According to N12, CoAlSi in F-43m, No. 216 has an elastic constant C44 of 57.84 GPa, a Poisson's ratio (Hill average) of 0.344, a longitudinal speed of sound in a polycrystal of 7.108 km/s, a transverse speed of sound in a polycrystal of 3.464 km/s and an elastic Debye temperature of 489.7 K.
At the vdW-DF2 level, In3Al2N4Sb in R3m, No. 160 shows a volume of 18.3 Å³ per atom.